Computed values

Within r²SCAN+D4, Ga₄Se₃S (Cm) (remark: doubtful) is found to have an effective mass of electrons of 0.39 m_e.

A sheet of HfPt3S8 (C2/m) (1 layer) was studied in r²SCAN+D3(BJ), where its effective mass of electrons equals 0.33 m_e.